DFT results

Q: What does r²SCAN give for a Ta atom occupying a Mo lattice site (Ta<sub>Mo</sub>) in sodium molybdate (Fd-3m, no. 227) (1 in 8)?
A: The substitution energy is 0.59 eV.

Q: What does PET-OMat-S (machine-learned potential) give for an As atom occupying a Se lattice site (As<sub>Se</sub>) in PtSe (P4<sub>2</sub>/mmc, no. 131) (1 in 16)?
A: The substitution energy is 0.36 eV.